First-principles data

a single Co adatom at a close-packed step of Ta(110) was studied in transition-state theory on RPBE with PBEsol's prefactor (remark: the same calculation in r2SCAN+rVV10 missed its lab check on barriers; functionals disagree on its spin), where its single-path hop rate of a step-attached adatom along the step foot at 25 °C equals 23000 s⁻¹, its single-path hop rate of a step-attached adatom along the step foot at 100 °C equals 980000 s⁻¹, its single-path hop rate of a step-attached adatom along the step foot at 250 °C equals 6.9e+07 s⁻¹ and its single-path hop rate of a step-attached adatom along the step foot at 400 °C equals 7.3e+08 s⁻¹. Within transition-state theory on r2SCAN+rVV10 with PBEsol's prefactor, Ta/Hf(0001) (single adatom, B step, triangular microfacet) (remark: this method missed its lab check on barriers; the adatom is metastable, as it's lower once it enters or rearranges the surface; the slab's magnetism may be an artefact; only a scale, as the barrier is under 3 kT) is found to have a single-path hop rate of a step-attached adatom along the step foot at 400 °C of 1.5e+11 s⁻¹. Within transition-state theory on PBEsol with r2SCAN+rVV10's prefactor, a single Bi adatom at an A step (with a square microfacet) of Zn(0001) (remark: the same calculation in r2SCAN+rVV10 missed its lab check on barriers) is found to have a single-path hop rate of a step-attached adatom along the step foot at 25 °C of 70000 s⁻¹, a single-path hop rate of a step-attached adatom along the step foot at 100 °C of 2.2e+06 s⁻¹, a single-path hop rate of a step-attached adatom along the step foot at 250 °C of 1.1e+08 s⁻¹ and a single-path hop rate of a step-attached adatom along the step foot at 400 °C of 9.7e+08 s⁻¹. Within transition-state theory on r2SCAN+rVV10 with PBEsol's prefactor, Pt/Rh(111) (single adatom, B step, triangular microfacet) (remark: this method missed its lab check on barriers; the slab's magnetism may be an artefact) is found to have a single-path hop rate of a step-attached adatom along the step foot at 25 °C of 0.043 s⁻¹, a single-path hop rate of a step-attached adatom along the step foot at 100 °C of 23 s⁻¹, a single-path hop rate of a step-attached adatom along the step foot at 250 °C of 29000 s⁻¹ and a single-path hop rate of a step-attached adatom along the step foot at 400 °C of 1.5e+06 s⁻¹.